According to DFT-PBEsol, Al4Bi2AsSb in P-42m has a mean electron mass of 0.03 m_e.
At the rev-vdW-DF2 level, tetragonal Mg2SnSiAs4 in I-4 shows a mean electron mass of 0.07 m_e.